First-principles data

[ωB97M-V//ωB97X-D3(BJ)] gas-phase dissociation W(iPr)F5⁻ → W(iPr)F4 + F⁻ (remark: not checked against measurements): dissociation energy at 0 K = 3.73 eV
[ωB97X-D3(BJ)] reactant-side complex (gas-phase ligand exchange, MoO2Br2 + AlI3 → MoO2BrI + AlBrI2), singlet spin state: entropy at 298 K and 1 bar relative to the separated reactants = -179.9 J/(mol K), O-Al distance (additional bond between the two reactants) = 1.86 Å, O-Al Mayer bond order (additional bond between the two reactants) = 0.64, total Hirshfeld charge on the first reactant's atoms = 0.16 e
[DD-RSH-CAM] monoclinic zirconium(IV) oxide, Pd interstitial (Pd_i) (remark: a lower state may be missing; this method missed its lab check on levels): emission width at 300 K (hole capture at charge +1) = 0.77 eV
[r²SCAN + a Boltzmann size-effect model] CaRh2Ge2 (I4/mmm), (101) top surface, current in that plane and perpendicular to [010], single crystal with fully diffuse surfaces (remark: not checked against measurements; its bulk resistivity comes from a calculation that missed its lab check): square-wire resistivity at 295 K (5 nm wide) = 35.4 μΩ cm, square-wire resistivity at 295 K (10 nm wide) = 22.6 μΩ cm, square-wire resistivity at 295 K (20 nm wide) = 16.0 μΩ cm